Computed values

Compound & Space group & System & Method & Result \\
\hline
Cu (copper) & Fm-3m & Zr-H pair (Zr on Cu's site and interstitial H), cell with 108 lattice sites, defect–defect distance 3.13 Å, 3 bridging host atoms, H 6-fold coordinated to Cu & r²SCAN & change in relaxation volume upon pair formation 0.3 Å^3; maximum host-atom displacement 0.12 Å; Bader charge on Zr 1.51 e; d_min(Zr-Cu) 2.61 Å; off-centre shift of zirconium relative to its lattice site 0.04 Å; Bader charge on H -0.27 e \\
Al (aluminum) & Fm-3m & W-N pair (W on Al's site and interstitial N), 4.29 Å pair in a 108-site cell, 1 host atom common to both first shells, N–Al coordination number 4 & r²SCAN & change in relaxation volume upon pair formation 0.4 Å^3; maximum host-atom displacement 0.16 Å; Bader charge on W -4.03 e; d_min(W-Al) 2.69 Å; off-centre shift of tungsten relative to its lattice site 0.01 Å; Bader charge on N -2.47 e \\